Computed values

Within r²SCAN, CaNbF6 (C2, no. 5) is found to have an electron occupation of the 4d subshell per niobium atom of 2.5, a VBM-referenced center of mass of the occupied Nb 4d partial DOS of -5.76 eV, an electron occupation of the 2p subshell per fluorine atom of 5.6 and a VBM-referenced center of mass of the occupied F 2p partial DOS of -6.61 eV.